{"formula": "Pt", "sg": "Fm-3m", "case": "Ag migration by the vacancy mechanism, path: the lowest for long-range travel, on Pt's site, paired with a vacancy of Pt", "xc": "DFT (PBEsol)", "remark": "a rival form or path lies close; this method missed its lab check", "volume of migration, defined as +∂E_m/∂p [Å^3]": 2.4, "biaxial strain sensitivity of the activation energy for migration, (111) plane, tension positive, signed minimum over orientations [meV/%]": -60, "strain derivative of the migration barrier for biaxial strain in the (111) plane (tensile positive), maximum over orientations [meV/%]": -8, "min. dE_m/dε over orientations (uniaxial stress ∥ [100], tensile ε > 0) [meV/%]": -102, "maximum strain derivative of the migration barrier over orientations, uniaxial stress along [100] (tensile strain positive) [meV/%]": 53}
{"formula": "MgO", "case": "interstitial Co diffusion, path: the lowest for long-range travel, charge +1", "xc": "DFT (PBEsol)", "remark": "a rival form or path lies close; not checked against measurements", "volume of migration, defined as +∂E_m/∂p [Å^3]": 0.5}